DFT results

interstitial H near the interface of Al2O3 on Al0.25Ga0.75N(0001), 5.1 Å into the amorphous Al2O3 from interface 1, the Ga face, (0001), of Al0.25Ga0.75N against Al2O3, bonded to 1 O at charge +1, bonded to 2 Al at charge -1 by HISS (remark: one site in one model; shallow levels aren't counted; its depth differs with its charge) → equilibrium charge state with EF = E_VBM of Al0.25Ga0.75N 1 e, favored charge state under n-type-limit conditions, EF = EC of Al0.25Ga0.75N -1 e